Within LDA, orthorhombic HfPtO₄ (Cmmm, orthorhombic) (initial space group P2/m) (remark: doubtful: it includes the strain energy of another functional's geometry) is found to have an energy per atom referenced to the I41md structure of -25.78 meV atom⁻¹.